[DFT (PBEsol)] Mo3NbCN3 (P3m1), selenium substitutional on nitrogen (site 2 of 3), substituted fraction x = 1/12: density of states within about 0.4 eV of the Fermi energy = 0.399 states/eV per atom
[PBE+D3(BJ)] tetragonal tin(II) oxide, nitrogen substitutional on oxygen, substituted fraction x = 1/16: density of states within about 0.4 eV of the Fermi energy = 0.095 states/eV per atom
[r2SCAN meta-GGA] Hf5ZrCN5 (P1), P substituting for C, 1 in 4: density of states within about 0.4 eV of the Fermi energy = 0.293 states/eV per atom
[DFT (PBE)] SnSi3 (C2/m), bismuth substitutional on tin, substituted fraction x = 1/8: density of states within about 0.4 eV of the Fermi energy = 0.228 states/eV per atom
[DFT (PBEsol)] NiPt5VHfSi8 (Pm): density of states within about 0.4 eV of the Fermi energy = 0.424 states/eV per atom, ΔH_mix relative to Hf2Pt5NiSi8 (Pm) and V2Pt5NiSi8 (Pm) = -16.28 meV atom⁻¹
[r2SCAN meta-GGA] MoSiC2 (R3m), indium substitutional on silicon, substituted fraction x = 1/7: density of states within about 0.4 eV of the Fermi energy = 0.400 states/eV per atom
[vdW-DF-cx] TaMoS3Se (P3m1): density of states within about 0.4 eV of the Fermi energy = 0.355 states/eV per atom
[DFT (PBEsol)] HfZrN2 (P-3m1): density of states within about 0.4 eV of the Fermi energy = 0.247 states/eV per atom
[DFT (PBEsol)] Al5Co2 (P63/mmc), neutral cobalt self-interstitial, calculated in a cell of 28 atoms: density of states within about 0.4 eV of the Fermi energy = 0.389 states/eV per atom
[DFT (PBEsol)] VTi3O8 (Cmmm), scandium substitutional on titanium (site 1 of 2), substituted fraction x = 1/6 (remark: doubtful): density of states within about 0.4 eV of the Fermi energy = 0.205 states/eV per atom, degree of spin polarisation around EF = 68.59 %
[PBE+D3(BJ)] Zr2S2SeTe (P3m1), neutral Te vacancy, 24-atom cell: density of states within about 0.4 eV of the Fermi energy = 0.465 states/eV per atom
[DFT (PBE)] columbium (Nb): density of states within about 0.4 eV of the Fermi energy = 1.341 states/eV per atom
[DFT (PBE)] Ta6C2N (P312), neutral nitrogen self-interstitial, calculated in a cell of 27 atoms: density of states within about 0.4 eV of the Fermi energy = 0.375 states/eV per atom
[DFT (PBE)] Nb2Hf4CN5 (P-3m1), oxygen substitutional on nitrogen (site 3 of 3), dopant: O, 20%: density of states within about 0.4 eV of the Fermi energy = 0.295 states/eV per atom
[DFT (PBE)] AlGaNP (Pmm2), silicon substitutional on gallium, substituted fraction x = 1/8: density of states within about 0.4 eV of the Fermi energy = 0.062 states/eV per atom
[DFT (PBEsol)] TaGeSi (P3212), tin substitutional on tantalum, substituted fraction x = 1/9: density of states within about 0.4 eV of the Fermi energy = 0.355 states/eV per atom
[optB88-vdW] Si7C (P-1): density of states within about 0.4 eV of the Fermi energy = 0.073 states/eV per atom
[DFT (PBEsol)] Ti2Hf2CN3 (R3m): density of states within about 0.4 eV of the Fermi energy = 0.339 states/eV per atom
[r2SCAN meta-GGA] AlInPSb (P3m1), lead substitutional on indium, substituted fraction x = 1/9: density of states within about 0.4 eV of the Fermi energy = 0.130 states/eV per atom
[DFT (PBEsol)] Bi2GaSbTe6 (Cm): density of states within about 0.4 eV of the Fermi energy = 0.424 states/eV per atom
[r2SCAN+rVV10] gamma titanium monoaluminide, neutral titanium on the aluminum site, calculated in a cell of 32 atoms: density of states within about 0.4 eV of the Fermi energy = 0.869 states/eV per atom
[BLYP] NiAuO2 (P-4m2), chlorine substitutional on oxygen (next to 4 Ni), dopant: Cl, 12.5%: density of states within about 0.4 eV of the Fermi energy = 0.665 states/eV per atom
[DFT-LDA] Ti2TaC2Si (P-6m2), tungsten substitutional on titanium (6-fold site), dopant: W, 25%: density of states within about 0.4 eV of the Fermi energy = 0.372 states/eV per atom
[DFT (PBEsol)] La2PtZnGe2 (P-6m2), neutral Ge vacancy (next to 3 Pt), 24-atom cell: density of states within about 0.4 eV of the Fermi energy = 0.688 states/eV per atom
[DFT (PBEsol)] YCu4Al8 (Immm), neutral Y-on-Al antisite (14-fold site), 26-atom cell: density of states within about 0.4 eV of the Fermi energy = 0.322 states/eV per atom
[WC] AlPtCoTi (Pmmm): density of states within about 0.4 eV of the Fermi energy = 0.987 states/eV per atom
[DFT (PBE)] Sn4AuCu3Mg4 (P-43m): density of states within about 0.4 eV of the Fermi energy = 0.350 states/eV per atom
[r2SCAN+rVV10] IrRhCu6 (P-6m2), neutral Rh-on-Cu antisite (site 1 of 2), 24-atom cell: density of states within about 0.4 eV of the Fermi energy = 0.837 states/eV per atom
[DFT-LDA] MoTiSe2Te2 (P-6m2), antimony substitutional on selenium, ε_biaxial = -0.8%, strain plane (0001) in the ordered-cell basis, doping level 1/8 (remark: doubtful: the average over energy may be far from the value at the Fermi level itself, and can even change the other way): density of states within about 0.4 eV of the Fermi energy = 0.656 states/eV per atom
[DFT-LDA] TaHfTe4 (P2/m): density of states within about 0.4 eV of the Fermi energy = 0.515 states/eV per atom
[PBE+U] α-elemental tin, neutral interstitial copper, calculated in a cell of 32 atoms: density of states within about 0.4 eV of the Fermi energy = 0.153 states/eV per atom
[PBE+D3(BJ)] TaNbS2Se2 (P-6m2), neutral Se vacancy, 24-atom cell (remark: doubtful): density of states within about 0.4 eV of the Fermi energy = 0.526 states/eV per atom